First-principles data

Al3Ga2As5 [R3m, #160]
functional: PET-MAD-S 1.6 (machine-learned potential)
lowest optical phonon at the zone centre (negative if imaginary): 45.23 cm⁻¹

GaAlB2N4 [Pm]
functional: PET-OMat-S (machine-learned potential)
lowest optical phonon at the zone centre (negative if imaginary): 188.1 cm⁻¹

Al2ZnO4, 2D form
functional: DFT (PBEsol)
lowest optical phonon at the zone centre (negative if imaginary): 66.73 cm⁻¹

MgSn3O4 [P4mm]
functional: r²SCAN+rVV10
lowest optical phonon at the zone centre (negative if imaginary): 33.77 cm⁻¹

O3-CoLiO2, +3% (0001) biaxial strain
functional: DFT (PBE)
lowest optical phonon at the zone centre (negative if imaginary): 193.2 cm⁻¹

TlAlSSe [R3m]
functional: DFT (PBEsol)
lowest optical phonon at the zone centre (negative if imaginary): 44.77 cm⁻¹

WSe2, sheet
functional: PET-MAD-S 1.6 (machine-learned potential)
lowest optical phonon at the zone centre (negative if imaginary): 162.2 cm⁻¹

Al4P2AsSb [Pmm2], -2% uniaxial strain along [010]
functional: DFT (PBEsol)
lowest optical phonon at the zone centre (negative if imaginary): 64.12 cm⁻¹